DFT results

* orthorhombic CsMnNpCl6 in Imma: r²SCAN+U centre of gravity of the occupied Np 5f states with respect to the top of the valence band -0.39 eV, per-atom electron population of the occupied Cl(3p) states 5.5, centre of gravity of the occupied Cl 3p states with respect to the top of the valence band -3.16 eV
* monoclinic LiTlTiTe3 in P21/m: r²SCAN+rVV10 centre of gravity of the occupied Te 5s states with respect to the top of the valence band -11.03 eV, per-atom electron population of the occupied Te(5p) states 4.6, centre of gravity of the occupied Te 5p states with respect to the top of the valence band -2.54 eV
* TlMnGe2Br8 in P-1: r²SCAN+U+rVV10 centre of gravity of the occupied Ge 4s states with respect to the top of the valence band -6.05 eV, per-atom electron population of the occupied Ge(4p) states 1.7, per-atom electron population of the occupied Br(4p) states 5.3, centre of gravity of the occupied Br 4p states with respect to the top of the valence band -2.18 eV
* orthorhombic Ce3AuS6 in Cmc21: DFT-r2SCAN centre of gravity of the occupied S 3p states with respect to the top of the valence band -2.73 eV
* orthorhombic SrCuPuS3 in Cmcm: DFT-r2SCAN centre of gravity of the occupied S 3p states with respect to the top of the valence band -3.67 eV
* hexagonal Hg3InAsSCl4 in P63mc: r²SCAN+rVV10 centre of gravity of the occupied Cl 3p states with respect to the top of the valence band -2.47 eV
* orthorhombic Pb2YAlS5 in Cmc21: DFT-r2SCAN centre of gravity of the occupied S 3p states with respect to the top of the valence band -2.15 eV
* monoclinic K2Li2PuS4 in C2/m: DFT-r2SCAN centre of gravity of the occupied S 3p states with respect to the top of the valence band -1.54 eV
* trigonal KAgPuBr6 in P-31c: r²SCAN+U centre of gravity of the occupied Pu 5f states with respect to the top of the valence band -2.41 eV, per-atom electron population of the occupied Br(4p) states 5.4, centre of gravity of the occupied Br 4p states with respect to the top of the valence band -1.97 eV
* monoclinic Na2TlOsBr8 in P2/m: r²SCAN+rVV10 centre of gravity of the occupied Br 4p states with respect to the top of the valence band -2.90 eV
* monoclinic Rb3Ba2USe6 in C2/m: r²SCAN+rVV10 centre of gravity of the occupied U 5f states with respect to the top of the valence band -0.52 eV, per-atom electron population of the occupied Se(4p) states 5.0, centre of gravity of the occupied Se 4p states with respect to the top of the valence band -1.17 eV
* rhombohedral K3MgIn3Br8 in R-3m: r²SCAN+rVV10 centre of gravity of the occupied Br 4p states with respect to the top of the valence band -2.26 eV